Computed values

| Compound | Symmetry | System | Theory | Remark | Result |
|---|---|---|---|---|---|
| lizardite-1T (Mg$_3$H$_4$Si$_2$O$_9$) | - | 2D form, 1 layer | HSE12 | doubtful | electron affinity (EA) 0.56 eV |
| Rb$_2$PdH$_4$ | P4$_2$/mnm | - | PBEsol | - | computed band gap E$_g$ 3.06 eV |
| Ta2NbWC3 | R3m | (11-20) surface, 7.7 Å film | r2SCAN | - | average nearest-neighbor distance 2.089 angstrom; z$_{max}$ − z$_{min}$ of the slab's atomic positions 6.264 angstrom; min. internuclear distance 1.994 angstrom |
| Mo$_3$Al$_2$C | P4$_1$32 | Mg atom occupying a Mo lattice site, 1 in 12 | r2SCAN | - | unit-cell edge length a 6.869 angstrom; average of the 2 shortest interatomic distances from the doping site 2.197 angstrom; volume change per atom 0.695 % |
| WMoS2Te2 | - | sheet | HISS | doubtful | IP 4.87 eV |
| Sr$_3$AsClBr$_2$ | P4/mmm | S atom occupying a Br lattice site, 1 in 8 | r2SCAN | - | substitutional energy 1.59 eV |
| TaMoCo$_4$Pt$_2$ | Amm2 | - | r2SCAN | - | unit-cell edge length a 4.296 angstrom; lattice parameter b 5.377 angstrom; unit cell dimension c 9.037 angstrom |
| IrGe | Pnma | (100) surface, 13.9 Å film | r2SCAN | - | average nearest-neighbor distance 2.455 angstrom; z$_{max}$ − z$_{min}$ of the slab's atomic positions 12.88 angstrom; min. internuclear distance 2.426 angstrom |
| InGa$_4$NAs$_4$ | R3m | - | r2SCAN | - | unit-cell edge length a 3.918 angstrom; unit cell dimension c 47.85 angstrom; mass density 5.541 g/cm^3; average nearest-neighbor distance 2.316 angstrom; min. internuclear distance 1.945 angstrom |
| MgPt$_5$P | P4/mmm | - | HISS | - | average DOS within approximately ±0.4 eV of the Fermi level 0.276 states/eV per atom |
| Sc$_2$IrPd$_3$Si$_4$ | P-4m2 | neutral antisite Si on the Pd sublattice (5-fold site), 40-atom cell | r2SCAN | - | average nearest-neighbor outward relaxation at the defect site 0.010 angstrom; maximum displacement of a host atom from its unrelaxed position 0.081 angstrom |
| CaB$_2$H$_8$ | P4$_2$/m | Mg atom occupying a Ca lattice site, 1 in 4 | HSE06 | - | unit cell dimension c 4.314 angstrom; average of the 20 shortest interatomic distances from the doping site 2.617 angstrom; volume change per atom -2.128 % |
| NbW2S3Te3 | Cm | sheet, 3 layers | rVV10 | - | average DOS within approximately ±0.2 eV of the Fermi level 0.442 states/eV per atom |
| HfTa5Ag2 | P-4m2 | - | PBEsol | - | volume 17.8 Å3/atom |
| Ge$_{11}$Si | C2 | As atom occupying a Si lattice site, 1 in 4 | GFN1-xTB (tight binding) | - | computed HOMO-LUMO gap 0.000 eV |
| KH$_3$Cu$_2$S$_2$O$_{10}$ | C2/m | neutral interstitial S, 36-atom cell | r²SCAN+D4 | - | total spin magnetic moment of the cell 4 μ_B; largest atomic spin magnetic moment 0.727 μ_B |
| IrCo$_2$Ni | - | (11-20) thin film, about 8 Å thick, with Pt for the outermost Co | PBEsol | - | average nearest-neighbor distance 2.398 angstrom; thickness d from the bottommost to the topmost atom 6.671 angstrom; substituent–host NN distance in the slab 2.493 angstrom |
| Hf$_3$NbC$_2$Si$_2$ | P3m1 | (11-20) surface, 8.0 Å film | r2SCAN | - | computed band gap E$_g$ 0.00 eV |
| GeSiCSn | Pmm2 | (010) surface, 5.6 Å film | r²SCAN+D3(BJ) | doubtful | WF 4.69 eV |
| Ti$_3$MoCo$_2$ | P4/mmm | (101) surface, 8.6 Å film | LDA | - | WF 4.22 eV |
| Cu$_8$Sn$_3$ | C2/m | - | r2SCAN | - | volume 14.4 Å3/atom |
| TiMoVO$_6$ | P4$_2$nm | - | r2SCAN | - | enthalpy of formation -2.61 eV atom⁻¹ |
| BaPdNiGa | R3m | (11-20) surface, 4.3 Å film | HSE06 | doubtful: it includes the strain energy of another functional's geometry | surface energy 0.90 J/m2 |
| Zr$_2$Ti$_2$Cr$_3$N$_7$ | R3m | - | PBEsol | - | unit-cell edge length a 3.044 angstrom; unit cell dimension c 50.43 angstrom |